First-principles data

Task: estimate the RPBE//rev-vdW-DF2 result for SiH₃I(ads) → SiH₂I(ads) + H(ads) on Si-terminated PtSi(011) (axes b < a < c).
Answer: TS energy vs. gas-phase reactant 0.49 eV

Q: What does PBEsol give for the Fe grain boundary (bcc, Σ17, symmetric tilt, plane (530), axis [001]) (remark: not checked against measurements)?
A: The W_sep (work of separation) is 4.34 J m-2.

Q: What does RPBE//r²SCAN+rVV10 give for the etch step *OH + *OH → *O + H2O(g) (H2O forming from OH and a neighbouring OH; once the site has reacted with 2 HBr) on pristine tetragonal SrTiO₃(001) with TiO₂ termination (surface unit cell of 1.21 nm²) (remark: not checked against measurements; a better way to the gas may need less; the initial surface may have a lower form)?
A: The overall barrier height with desorption, max(E_j − E_i) for state j after state i is 1.02 eV.

Q: What does DD-PBE0 on HSE06 geometries give for O on N's site next to P on Si's site in β-Si3N4 (P63/m) (charge -1, spin 1/2, on the N site with 3 Si at a mean 1.73 Å, about C1 symmetry, nucleus: N with 2 Si at 1.73 to 1.74 Å and 1 P at 1.76 Å, 1.76 Å from the atom with the most spin) (remark: this charge is never the stable one)?
A: The a_iso(¹⁴N) is 0.80 MHz, the ¹⁴N dipolar HFCC A_dip (A∥ = A_iso + 2A_dip) is 2.48 MHz, the ¹⁴N NQCC is -2.87 MHz and the ∫(ρ↑ − ρ↓) dV over the atom's Voronoi cell is 0.054 electrons.

Q: What does rev-vdW-DF2//r²SCAN+rVV10 give for TiN(111), with a full layer of O in the places of the next N, after adsorbing 3.2 F per nm² (0.93 nm² cell) (remark: a rebuilt layer, which a real surface needn't reach)?
A: The work function is 6.06 eV and the work function change relative to the unmodified surface is 0.25 eV.

Task: estimate the r²SCAN on HSE06 geometries result for N on C's site next to P on C's site in 4H-SiC (P63mc) (4H polytype, charge +1, spin 1/2, on the hexagonal site of C and the hexagonal site of C, about C1 symmetry, nucleus: C with 4 Si at 1.87 to 1.89 Å, 3.26 Å from the atom with the most spin) (remark: sensitive to the k-mesh).
Answer: ∫(ρ↑ − ρ↓) dV over the atom's Voronoi cell 0.029 electrons

Q: What does r²SCAN-D4/SMD//B3LYP-D4 give for the aqueous cleavage of the Al-O bond of Al(OH)2(H2O)-OSi(OH)3 (a cluster model of a silicate of Al) by acetic acid (3 further explicit waters, etchant at 1 mol/L, a path on which the metal first binds the new group) (remark: this method missed its lab check; includes the metal's uptake of water; the metal may hold too few waters; forms with a further bridge, which can be much lower, were left out)?
A: The Gibbs free energy change from the separated reactants to the product complex at 25 °C is -7.0 kJ/mol.

Q: What does LAK + Landauer transport give for the Σ21 (541)[-111] symmetric tilt grain boundary in bcc Mo (remark: the same calculation in r2SCAN missed its lab check)?
A: The resistance-area product is 0.774 fΩ m², the ⟨R⟩, average electron reflection probability is 46.7 % and the ballistic Landauer conductance per unit area is 0.6028 ×10¹⁵ S/m².

Task: estimate the ωB97M-V/SMD//B3LYP-D4 result for the aqueous oxidation of the Si-Si bond of SiH(OH)-SiH2 in the ring SiH(OH)(SiH2)4 (a cluster model of amorphous silicon) by HO2⁻ (3 further explicit waters, etchant at 1 mol/L, multistep oxidation) (remark: this method missed its lab check).
Answer: electronic energy of the pre-reaction complex with respect to the separated reactants -74.2 kJ/mol, relative electronic energy of TS1 (Si–O bond forming, separated reactants = 0) -56.9 kJ/mol, electronic energy of the adduct intermediate relative to the separated reactants -74.6 kJ/mol, electronic energy of the second transition state relative to the separated reactants (Si-O forms, Si-Si breaks, O-O breaks and H transfer) -59.7 kJ/mol and product complex (PC) electronic energy relative to infinitely separated reactants -603.8 kJ/mol

Task: estimate the HISS result for F on O's site in amorphous In-Ga-Zn oxide (In:Ga:Zn = 1:3:6) (Fermi level at the conduction band minimum, against ½F2 and ½O2) (remark: a learned potential made the glass; not checked against measurements).
Answer: standard deviation of the formation energy over sites, charge state +1 0.28 eV

Q: What does r²SCAN-D4/SMD//B3LYP-D4 give for the oxidation by H₂O₂(aq) combined with F⁻ of the silicon-germanium bond in the Si(GeH₃)(OH)₂-GeH₃ cluster used to model SiGe (3 extra waters included explicitly, relative to the preassociated etchant at 1 M, multistep oxidation path) (remark: this method missed its lab check)?
A: The Gibbs free energy of the reactant complex relative to the separated reactants at 25 °C is -2.2 kJ/mol, the relative Gibbs energy of TS1 (Si-F formation, 25 °C, separated reactants taken as zero) is 30.1 kJ/mol, the G_rel of the 1st intermediate (adduct, T = 25 °C, referenced to separated reactants) is 18.9 kJ/mol, the free energy of intermediate 2, with the bond cleaved and a new group on the centre, relative to the isolated reactants at 25 °C is -5.3 kJ/mol, the Gibbs energy of the third transition state relative to the separated reactants (Ge-O forms, O-O breaks and 2 H transfers, 25 °C) is 14.0 kJ/mol and the Gibbs free energy change from the separated reactants to the product complex at 25 °C is -452.2 kJ/mol.

Q: What does HSE06 on r²SCAN+rVV10 geometries give for tetragonal (P42/nmc) ZrO2 with Ca on 3.12% of the cation sites and compensating vacancies on 1.56% of the O sites (clamped to the polar phase's (001) plane at -2% biaxial strain, in its own lowest orientation, one quasi-random Zr31CaO63 cell) (remark: not checked against measurements)?
A: The highest occupied electronic level measured from that of the polar Pca2_1 film, with energies lined up at the anions is -0.02 eV and the conduction-band-minimum shift from the polar Pca21 film's value, anion-aligned is 0.41 eV.